Calculated properties

- tetragonal BaSrAl₇Ge in #99, +2% biaxial strain in the (001) plane: PBE+D3 electronic density of states near the Fermi level (within about 0.2 eV) 0.329 states/eV per atom
- tetragonal NbW₂ in #139, -0.8% biaxial strain in the (001) plane: DFT (PBE) electronic density of states near the Fermi level (within about 0.2 eV) 0.413 states/eV per atom, strain energy 3.309 meV per atom, mean in-plane stress (negative in compression) -3.823 GPa
- GaPt7 in Fm-3m: MACE-MPA-0 (machine-learned potential) arithmetic mean of the Voigt and Reuss shear moduli 60.74 GPa, Hill Young's modulus EH 167.9 GPa, single-crystal elastic constant C11 290.6 GPa, single-crystal elastic constant C12 209.7 GPa, single-crystal elastic constant C44 79.80 GPa, Hill-averaged Poisson ratio 0.382
- hexagonal SiGe in #194: PET-MAD-S 1.6 (machine-learned potential) cell volume per atom 17.7 Å³/atom
- fcc Fe in Fm-3m: DFT (PBEsol) (remark: not the ground state) electronic density of states near the Fermi level (within about 0.2 eV) 1.627 states/eV per atom, average Fermi velocity 3.753 10⁵ m/s, largest atomic spin magnetic moment 0.000 Bohr magnetons [experiment: ordered moment = 0.7 μB (fcc, for Fe, metastable fcc phase)]
- Pb6PAs3 in R-3m, +0.5% biaxial strain in the (0001) plane: rev-vdW-DF2 cell volume per atom 34.6 Å³/atom
- trigonal Co₂NiSi₆ in #164: DFT (PBEsol) electronic density of states near the Fermi level (within about 0.2 eV) 0.221 states/eV per atom
- rhombohedral Mn₂Ag₄GaSi in #166: TPSS electronic density of states near the Fermi level (within about 0.2 eV) 0.323 states/eV per atom, degree of spin polarisation around EF -16.04 %, largest atomic spin magnetic moment 3.951 Bohr magnetons
- orthorhombic PdNiSi₂ in #31: DFT (PBEsol) unit-cell edge length a 3.392 angstrom, b lattice parameter 5.363 angstrom, lattice constant c 5.825 angstrom, calculated density 6.936 g/cc, mean distance to the closest neighbouring atom 2.332 angstrom, smallest first-neighbour distance of palladium 2.330 angstrom
- tetragonal Ba₈As₄OH₂ in #139, +0.5% uniaxial strain along [001]: DFT (PBEsol) mean transverse strain ε_trans -0.097 %
- monoclinic Cs₃AlO₃ in #14, +4.5% shear strain between [100] and [010]: DFT (PBEsol) conduction-band effective mass 0.41 m0
- tetragonal Zr₂Ag in #139: MACE-MPA-0 (machine-learned potential) E_f -0.11 eV atom⁻¹
- Hg4PbSiP4 in Amm2: DFT (PBEsol) maximum first-shell P–neighbour separation r_max 2.166 angstrom
- hexagonal TaZrS₄ in #187, on the lattice of TaMoS4: PBE+D3(BJ) calculated band gap Eg 0.00 eV
- monoclinic LiBiO₃ (lithium bismuthate) in #12: DFT (PBE) calculated minimum direct energy gap 1.279 eV [experiment: LiBiO3 (Pccn): optical gap = 1.8 eV (diffuse reflectance)]
- HfSSe, sheet: hybrid DFT (HSE06) calculated minimum direct energy gap 1.376 eV